Computed values

Q: What does r²SCAN+SOC give for the Ti-Ta-Nb-Ir compound TiTaNbIr (F$\bar{4}$3m, #216) (-1.5% biaxial strain in the (001) plane)?
A: The atomic volume is 15.9 Å³ per atom.